First-principles data

- gaseous PbCl4, name: lead tetrachloride: ωB97X-D3(BJ) ZPE 0.121 eV, harmonic wavenumber of the lowest-frequency vibration 81 1/cm, maximum harmonic vibrational wavenumber 376 1/cm
- [RuF(OH)4(H2O)]²⁻ in aqueous solution, S = 1/2 state in an octahedral environment: B3LYP-D4/C-PCM with no outer waters r(O–H) for the most positive H 0.972 Å, zero-point energy correction 202.9 kJ mol⁻¹, ligancy of Ru 6
- 4H-SiC, Au_i, net magnetization 0 μB (q = +1), 1 μB (q = 0), metastable geometry for q = +1: HISS + one-dimensional multiphonon theory with HSE06 coupling (remark: one charge is never the lowest (negative U); from an extrapolated curve; such values missed their lab check badly, and real capture can be far faster) direct multiphonon electron capture cross-section at 300 K, charge state +1 1.3e-14 cm²
- the reaction SiClN(CH3)2* → SiN(CH3)2* + Cl* on Si-terminated CoSi2(111): harmonic transition-state theory on rev-vdW-DF2 (remark: this method missed its lab check on barriers; no saddle was found on the path) 200 °C forward rate constant, log10(k/s⁻¹) 7.5, 300 °C forward rate constant, log10(k/s⁻¹) 8.9, 400 °C forward rate constant, log10(k/s⁻¹) 9.9, lg(k_rev/s⁻¹) at 300 °C, site-normalised, unit coverages 10.4